We ran RPBE//rev-vdW-DF2 on adsorbed AlH3 on Al/Rh-terminated RhAl(110) (remark: the same calculation in rev-vdW-DF2 missed its lab check) and found that its chemisorption or physisorption energy (negative if bound) is -2.74 eV and its E_f relative to Al(s) and H2(g) is -1.45 eV. We ran HSE06-D3//r2SCAN+rVV10 on SiI4 adsorbed on the α-quartz SiO2 (0001) surface (9.7 geminal silanols nm⁻²) (not dissociated, surface concentration 0.70E14 cm-2) (remark: the same calculation in r2SCAN+rVV10 missed its lab check) and found that its E_slab+ads − E_slab − E_ads,free is -0.71 eV. When a cyclo[CH2CH2CH2CH2CHCH] ring adsorbed on the Si-terminated TiSi2(111) surface (C54 structure) is calculated with r2SCAN+rVV10//rev-vdW-DF2 (remark: the same calculation in rev-vdW-DF2 missed its lab check), the chemisorption or physisorption energy (negative if bound) is -0.91 eV and the ΔEf [CH4(g)/H2(g) reference] is 5.00 eV. We ran r2SCAN+rVV10 on NH3 adsorbed at the a-Si3N4 surface with 4.3 nm⁻² F and 4.3 nm⁻² NH (not dissociated, surface concentration 0.86E14 cm-2) (remark: not checked against measurements; one small patch, and a learned potential made the glass; the surface is metastable, as it has a lower form) and found that its E_slab+ads − E_slab − E_ads,free is -0.81 eV. We ran rev-vdW-DF2//r2SCAN+rVV10 on 2,2,6,6-tetramethyl-3,5-heptanedione (enol) adsorbed on Si(100)-(2×1), with one H on each dimer atom (not dissociated, surface concentration 0.42E14 cm-2) (remark: not checked against measurements; at best metastable, as a reacted form is lower in r2SCAN+rVV10) and found that its E_slab+ads − E_slab − E_ads,free is -0.50 eV. We ran r2SCAN+rVV10//rev-vdW-DF2 on CF3CHO adsorbed on the Ir(111) surface (remark: the same calculation in rev-vdW-DF2 missed its lab check) and found that its chemisorption or physisorption energy (negative if bound) is -1.50 eV and its formation energy (gas-phase reference states: H2O, CH4, HF, H2) is 3.67 eV. We ran r2SCAN+rVV10 on benzaldehyde adsorbed on TiN(111), with a full layer of O in the places of the next N (not dissociated, surface concentration 1.08E14 cm-2) (remark: not checked against measurements; an idealized termination; a bond of the surface opens) and found that its E_slab+ads − E_slab − E_ads,free is -1.06 eV. When cyclo-[C(CH2CH3)CH2CH2CH2CH] on Si-terminated CoSi2(111) is calculated with RPBE//rev-vdW-DF2 (remark: the same calculation in rev-vdW-DF2 missed its lab check), the chemisorption or physisorption energy (negative if bound) is 0.31 eV and the ΔEf [CH4(g)/H2(g) reference] is 7.11 eV.